{"formula": "IrPt3", "sg": "No. 221", "case": "(311)-oriented surface, d_slab = 11.7 Å", "xc": "HSEsol", "workfunction [eV]": 5.68}